{"compound": "Mo3S5Se", "space_group": "R3", "method": "rVV10", "volume [Å³ per atom]": 19.5}
{"compound": "TiCuGeSi", "space_group": "P4/nmm", "method": "HSE06", "bulk modulus [GPa]": 135}
{"compound": "MoN2F4", "space_group": "P-1", "system": "under uniaxial strain of +1.6% in the [100] direction", "method": "HISS", "net magnetic moment [μB per atom]": 0.29}
{"compound": "Cs3Ag3P2", "space_group": "R-3m", "method": "PBEsol+D3", "formation energy [eV per atom]": -0.37}
{"compound": "Ag10CoNi", "space_group": "I4/mmm", "method": "PET-OMat-S (machine-learned potential)", "elastic constant C44 [GPa]": 41.58, "Poisson's ratio (Hill average)": 0.368, "longitudinal speed of sound in a polycrystal [km/s]": 3.650, "transverse speed of sound in a polycrystal [km/s]": 1.669, "elastic Debye temperature [K]": 219.3}
{"compound": "CsCaLaCl6", "space_group": "P312", "method": "r2SCAN", "static dielectric constant": 5.8}
{"compound": "ordered Sr0.75Ca0.25H2", "space_group": "I4/mmm", "method": "SOGGA", "formation energy [eV per atom]": -0.51}
{"compound": "MgO", "space_group": "Fm-3m", "system": "+2.25% uniaxial strain along [111]", "method": "PBEsol", "energy relative to the unstrained cell [meV/atom]": 4.823, "uniaxial stress, positive in tension [GPa]": 7.412}